Calculated properties

When the (N_O–N_O) defect complex in cubic red copper oxide (Cu2O) in Pn-3m, cubic (in its lowest form at each charge) is calculated with DD-r²SCAN (remark: the spin is unsure; the supercell may bias an open shell's anisotropy; not checked against measurements), the lowest (most negative or least positive) strain derivative of the formation energy among defect orientations, (001) biaxial tension, charge state +1, Fermi level at the valence band maximum is -42 meV/%, the maximum dE_f/dε over defect orientations for biaxial tensile strain in the (001) plane, q = +1, EF at the VBM is 58 meV/%, the minimum ∂E_form/∂ε over orientations, uniaxial tension along [110] with lateral relaxation, charge state +1, Fermi level at Ev is -12 meV/% and the max. dE_f/dε over orientations (uniaxial stress ∥ [110], tensile ε > 0, q = +1, EF = E_VBM) is 16 meV/%.
When Nb on Sn's site next to Zn on Sn's site in rutile SnO2 in P42/mnm (in its lowest form at each charge) is calculated with HSEsol (remark: the supercell may bias an open shell's anisotropy; not checked against measurements), the formation energy sensitivity to equibiaxial tensile strain in the (001) plane for the defect with charge 0, ∂E_form/∂ε is -35 meV/% and the strain derivative of the defect formation energy under uniaxial tension along [100], charge state 0 is -7 meV/%.
We ran r2SCAN on the (La_Hf–N_O) defect complex in orthorhombic hafnium(IV) oxide (HfO2) in Pca21, orthorhombic (in its lowest form at each charge) (remark: the supercell may bias an open shell's anisotropy; not checked against measurements) and found that its strain derivative of the defect formation energy, dE_f/dε, for biaxial tension in the (001) plane, q = +1, EF at the VBM is -251 meV/% and its strain derivative of the defect formation energy under uniaxial tension along [100], charge state +1, Fermi level at the VBM is -115 meV/%.
We ran DD-r²SCAN on the (F_O–V_O) defect complex in hexagonal lanthanum sesquioxide in P-3m1, trigonal (in its lowest form at each charge) (remark: the spin is unsure; the supercell may bias an open shell's anisotropy; not checked against measurements) and found that its strain derivative of the defect formation energy, dE_f/dε, for biaxial tension in the (001) plane, q = -2, EF at the VBM is -192 meV/%, its minimum ∂E_form/∂ε over orientations, uniaxial tension along [100] with lateral relaxation, charge state -2, Fermi level at Ev is -44 meV/% and its max. dE_f/dε over orientations (uniaxial stress ∥ [100], tensile ε > 0, q = -2, EF = E_VBM) is -22 meV/%.